crystal & space group & case & method & remark & result \\
\hline
Co(CH2CHCH) on Al/Co-terminated CoAl(110) & - & - & RPBE//rev-vdW-DF2 & the same calculation in rev-vdW-DF2 missed its lab check & formation energy (against Co(s), CH4(g) and H2(g)) 4.52 eV \\
OH-terminated wz-CoO(0001), 5.7 bridge-bonded OH per nm², a model for cobalt's native oxide & - & reaction MoO2Cl2 → MoO2Cl* + Cl*, in-plane cell area 1.40 nm² & optB88-vdW//r2SCAN+rVV10 & not checked against measurements; other bonds change too; this method nearly closes the oxide's gap & reaction energy (from the separated reactants to the adsorbed products) -2.93 eV \\
Ga2O3 (amorphous) & - & Ga atom (neighbours O at 1.84, 1.85, 1.86 and 1.88 Å; nearest metal Ga at 3.10 Å; 4.0 Å from the defect) at an O vacancy (charge +1; the missing O was bonded to 3 Ga; nearest metals Ga at 1.7 Å, Ga at 1.9 Å, Ga at 2.0 Å, Ga at 3.1 Å and Ga at 3.4 Å) & LAK on r2SCAN geometries & a learned potential made the glass; this form is never the stable one in HSE06 & net s spin on the atom (in its PAW sphere) 0.006 electrons; net p spin on the atom (in its PAW sphere) 0.005 electrons; net d spin on the atom (in its PAW sphere) 0.000 electrons \\
β-phase Si3N4 (0001) surface functionalized with NH2 at 6.0 groups/nm² and NH at 6.0 groups/nm² & - & etch step (*N)2(*NH)GeF + H2O(g) → (*N)2GeF(OH)···*NH2 (H2O adding across the Ge-N back bond (to *NH); Ge in place of the reacting Si atom), A_cell = 1.50 nm² & HSE06-D3(BJ)//r2SCAN+rVV10 & not checked against measurements & adsorption energy before reaction (negative if bound) -0.45 eV; reaction energy (from the separated reactants to the product) 0.30 eV \\
InGaZnO4 (amorphous) & - & Zn atom (bonded to 4 O at 1.93 to 2.13 Å), quenched sample no. 4, free of defects & r2SCAN with semicore states & such values missed their lab check; a learned potential made the glass & quadrupole coupling C_Q of ⁶⁷Zn 24.4 MHz \\
single Cu atom on freestanding 1T-ZrS2 monolayer with one S vacancy in the top S layer & - & transition state for permeation through the layer & r2SCAN+rVV10 & - & height above the sheet's mid-plane 0.17 Å; Bader charge of Cu -0.22 e; shortest Cu-Zr distance 2.52 Å; shortest Cu-S distance 2.56 Å; deformation energy of the sheet 0.16 eV \\
gas-phase electron-impact dissociative ionization MgH(NH2) + e⁻ → H⁺ + Mg(NH2) + 2e⁻ & - & - & r2SCAN-D4//ωB97X-D3(BJ) & not checked against measurements & thermochemical threshold energy at 0 K 16.46 eV \\
abstraction Al(C2H5)3(g) + CH3(g) → Al(CH3CH)(C2H5)2(g) + CH4(g) & - & - & PW6B95-D3(BJ)//ωB97X-D3(BJ) & the same calculation in ωB97M-V missed its lab check on activation energies & activation enthalpy at 298 K (from separated reactants, doublet path) 25.0 kJ/mol \\
a stack of amorphous Al2O3 between TaN(001) electrodes with 4.8 more O per nm² & - & interface 2 & PBEsol & one small model of the interface; the same calculation in HSE06 failed its lab check on electron barriers & hole barrier from the Fermi level to the oxide's VBM 2.32 eV \\
perovskite CaTiO3 with 1 Ga substituting for Ti and 1 H interstitial per 8 formula units & - & stress-free P1 cell, most stable ordering found, pseudocubic frame with a ≤ b ≤ c & r2SCAN+rVV10 & not checked against measurements; includes local shifts around the defects & mean polar displacement of Ti along a 0.013 Å; mean polar displacement of Ti along b 0.023 Å; mean polar displacement of Ti along c 0.044 Å \\
monoclinic HfO2 & P2_1/c, monoclinic & (H_i–O_i) defect complex, charge -1, atom: O with 1 H at 0.97 Å, 3 Hf at 2.17 to 2.37 Å and 6 O at 2.29 to 2.61 Å, part of the defect & r2SCAN & - & Bader charge of O (ground state) -1.30 e \\
aqueous cleavage of the In-O bond of [In(OH)3-OSi(OH)3]⁻ (a cluster model of a silicate of In) by H2O2 (keeping its O-O bond) & - & microsolvated by 3 extra waters, 1 mol/L etchant, metal binds the entering ligand first & ωB97M-V/SMD//B3LYP-D4 & this method missed its lab check; the change with temperature is unreliable; the metal has fewer neighbors than in many solids, so may react far more easily than its film; the metal may hold too few waters; ωB97M-V's barriers on metals are below measured ones; forms with a further bridge, which can be much lower, were left out & Gibbs energy barrier at 80 °C (largest rise from the reactants or any minimum reached first) 46.6 kJ/mol; log10 of the Eyring rate per bond in s⁻¹ (80 °C, 1 mol/L of etchant) 6.0 \\
neutral Mn atom interacting with a neutral Zn atom in vacuum & - & lowest-energy state found, zero impact parameter, as a function of c.m. collision energy & scalar-relativistic PBE0 & not checked against measurements & distance of closest approach (at 1 eV) 2.220 Å; distance of closest approach (at 3 eV) 1.874 Å; distance of closest approach (at 10 eV) 1.543 Å; distance of closest approach (at 30 eV) 1.261 Å; distance of closest approach (at 100 eV) 0.975 Å; distance of closest approach (at 300 eV) 0.739 Å \\
shorted metal-ferroelectric-metal structure of Pca2_1 Hf0.5Zr0.5O2(111) with Ru(0001) as top and bottom electrodes & - & 6 cation planes thick, ordered alloy, hcp Ru strained to fit the film, abrupt single-domain model, polarization counted from cubic fluorite, with Ta in place of all the outermost cations and 1/2 O added for each outermost cation at its top interface, polarized away from the top interface & PBEsol on r2SCAN+rVV10 geometries & not checked against measurements & shift of the top interface's electron barrier from the stoichiometric interface's -0.54 eV \\
SiH2OCH3* → SiHOCH3* + H* on the Si-terminated NbSi2(10-12) surface & - & - & rev-vdW-DF2 & this method missed its lab check; the surface itself rearranges & activation barrier from the adsorbed reactant 0.35 eV \\
amorphous Al2O3 with 7.2 OH per 100 Å² of surface & - & reaction [C4H9O3P]H* + MoF6 → [C4H9O3P]MoF5* + HF at a full inhibitor layer of butylphosphonic acid (bound by BuPO3H2 + OH* → PC4H10O3* + H2O; 5.4 per nm²), less one molecule per cell,, in-plane cell area 1.11 nm² & rev-vdW-DF2//r2SCAN+rVV10 & not checked against measurements; from a constrained structure, not a true saddle; one patch of a glass that a learned potential made; the reference layer relaxed to a lower form; the slab has a lower form & transition-state energy (relative to the separated reactants) 0.00 eV; activation barrier (from the adsorbed state) 0.64 eV \\
an isolated pair of neutral P and Ru atoms & - & lowest electronic state found, the interaction energy over the bare nuclei's repulsion & scalar-relativistic r2SCAN & not checked against measurements & screening function (1.1 Å apart) 0.00696; screening function (1.2 Å apart) 0.00453; screening function (1.3 Å apart) 0.00283; screening function (1.4 Å apart) 0.00164; screening function (1.5 Å apart) 0.000805; screening function (1.6 Å apart) 0.000220 \\
clean Ru(0001) & - & reaction PhSH → SPh* + H* (by S-H scission; PhSH = benzenethiol), in-plane cell area 1.01 nm² & r2SCAN+rVV10 & the saddle may be that of another motion & S-H distance at the transition state (a bond that the reaction breaks) 1.39 Å; lower bound on the transition state's imaginary frequency 85 cm-1; zero-point correction to the transition-state energy (relative to the separated reactants) -0.06 eV \\
tBuNH2 adsorbed on bare Ir(111) & - & associative (non-dissociative) adsorption at 0.98 nm⁻² & rev-vdW-DF2 & the same calculation in r2SCAN+rVV10 missed its lab check & adsorption energy (negative if bound) -1.51 eV \\
gas-phase dissociation Si(OMe)2(OEt)⁻ → Si(OMe)(OEt) + OCH3⁻ & - & - & ωB97M-V//ωB97X-D3(BJ) & not checked against measurements & dissociation energy at 0 K 2.70 eV \\
Co_i in CDO (SiCOH), CH3/Si = 2/3 & - & charge state 0, averaged over the lowest-energy site in each cell & r2SCAN & the glass is a bond-switching model & Bader charge of Co 0.94 e; net spin moment 3 μB \\
Ti–ligand bond scission on N/Ti-terminated TiN(100) (Ti(cyclo[CCHCHCHCHCH])* → Ti* + cyclo[CCHCHCHCHCH]*) & - & - & rev-vdW-DF2 & this method missed its lab check; no saddle was found on the path; the top lies below the separated reactants or products & energy of the proposed path's top above the adsorbed reactant 1.73 eV \\
Na adatom on free-standing O-doped 1H-MoTe2 monolayer (one upper-face Te replaced by O) & - & - & HSE06+rVV10 on r2SCAN+rVV10 geometries & the same calculation in r2SCAN+rVV10 missed its lab check; a lower path may be missing & energy relative to the free atom (at the transition state for passing through) 1.99 eV; energy relative to an adatom on the pristine sheet (at the transition state for passing through) 3.17 eV \\
AlRu & Pm-3m, cubic & (401) facet, unreconstructed, vicinal to Al-ended (100), lowest-energy edge termination in PBEsol at midway chemical potentials, whose least coordinated atom is Al with 6 neighbours, with 0.5 more Al atoms per period than the crystal and its terraces would have & RPBE on rescaled PBEsol geometries & not checked against measurements & work function 3.59 eV \\
electron-impact dissociative attachment of PH2F gas forming PHF and H⁻ & - & - & B2GP-PLYP-D3(BJ)//ωB97X-D3(BJ) & not checked against measurements & thermochemical threshold energy at 0 K 2.71 eV \\
SiI2OCH3 adsorbed on Si-terminated HfSi(210) (axes b < c < a) & - & - & rev-vdW-DF2 & - & shortest bond from adsorbate O to surface Hf 2.24 Å; shortest bond from adsorbate Si to surface Hf 2.63 Å; shortest bond from adsorbate I to surface Hf 3.00 Å; C-H bond length within the adsorbate 1.10 Å; C-O bond length within the adsorbate 1.45 Å; O-Si bond length within the adsorbate 1.76 Å \\
the gas-phase dissociation MoO2Cl(NH2) → MoOCl(NH2) + O & - & - & PBE0-D3(BJ)//ωB97X-D3(BJ) & not checked against measurements; a ground state's spin is unsure & bond dissociation energy at 0 K 6.26 eV \\
Ta single atom + V_Te(top) + V_Te(bottom), same column, in free-standing 1H-MoTe2 monolayer & - & transition state for permeation through the layer & r2SCAN+rVV10 & - & deformation energy of the sheet 3.07 eV \\
electron-impact dissociative attachment of GaCl3(CO) gas forming GaCl2(CO) and Cl⁻ & - & - & ωB97M-V//ωB97X-D3(BJ) & not checked against measurements & thermochemical threshold energy at 0 K 0.66 eV \\
rhombohedral-stacked bilayer BN (Ab Bc from bottom to top) & - & under a normal load of 0.5 GPa, stacking sequence read from the bottom, uppercase = anion & LDA & not checked against measurements & interlayer spacing between the facing atomic planes 3.173 Å; electrostatic potential step (vacuum above minus below) 170.6 mV; interlayer shear mode of rigid layers 40.2 cm-1; interlayer breathing mode of rigid layers 91.1 cm-1; mean electrostatic potential at the upper layer's atoms minus the lower's 165.8 mV \\
Si & Fd-3m, cubic & ordered alloy with carbon at a site fraction x = 1/32 on the silicon sublattice, charge-neutral Si31C cell with I-43m symmetry, under [111] uniaxial tensile stress, remaining stresses zero & r2SCAN & past the peak, where the crystal may have given way & transverse strain (along [1-10], at 13.1% tensile strain) -1.4 % \\
the gas-phase dissociative ionization e⁻ + MoCl(OEt) → Mo(OEt) + Cl⁺ + 2 e⁻ & - & - & B2GP-PLYP-D3(BJ)//ωB97X-D3(BJ) & not checked against measurements & thermochemical threshold energy at 0 K 17.27 eV \\